First-principles data

According to r2SCAN on HSE06 geometries, a Nb atom occupying a Zr lattice site paired with a La atom occupying a Zr lattice site in baddeleyite (ZrO2) (charge +1, spin 1/2, about C1 symmetry, nucleus: Zr with 7 O at 2.03 to 2.51 Å, 2.51 Å from the atom with the most spin) (remark: a lower, rearranged state exists; the isotropic part is numerically unsure by about 3 MHz; the isotropic part lacks core polarization; in a test radical the isotropic part was over 25% off the all-electron value) has an isotropic hyperfine parameter a for zirconium-91 of 11.1 MHz.